Computed values

crystal, space group, case, theory, remark, result
CuAu-I ordered In0.5Ga0.5As, P-4m2, "complex formed by a Te atom occupying an As lattice site and a C atom occupying an As lattice site, q = 0, mostly random alloy modeled by alternating In/Ga (001) layers", DFT-r2SCAN, -, mean QTAIM charge q(In) of 2 atoms 5.2 Å from the centre of the defect 0.71 e; mean QTAIM charge q(As) of 2 atoms 5.2 Å from the centre of the defect -0.70 e; mean QTAIM charge q(As) of 2 atoms 5.4 Å from the centre of the defect -0.69 e; Bader charge of one As atom 6.0 Å from the defect center -0.70 e; Bader charge of one In atom 6.7 Å from the defect center 0.70 e
amorphous InGaZnO4 with 6.9 OH groups/nm², -, "In atom (in C5H8InO3; bonded to 3 O, and to 3 O of the surface) of the adsorbed product of the step O-In(acac)2* + H2O → O-In(OH)(acac)* + Hacac (earlier: In(acac)3 binds at O-H and loses acac as Hacac), surface coverage 0.86 nm⁻²", r2SCAN on r2SCAN+rVV10 geometries, "one small patch, and a learned potential made the glass; the surface is metastable, as it has a lower form; the product may have lower forms", "ground-state q_Bader(In) 1.99 e; Bader charge on In in the core-hole state, including the charge of the hole 2.44 e; Bader electron gain ΔN of the adsorbate in response to core ionization (overestimates the transferred charge) 0.32"
bare InP(110), -, "surface In atom (bonded to 3 P, and to Cl of the adsorbate; 0.2 Å below the adsorbate-free surface's top heavy atom) beside reacted SiH2Cl2 (split into ClH2Si (on P) and Cl (on In)), coverage 0.68 per nm²", r2SCAN on r2SCAN+rVV10 geometries, other products may be lower, "ground-state q_Bader(In) 1.10 e; Bader charge on In in the core-hole state, including the charge of the hole 1.29 e"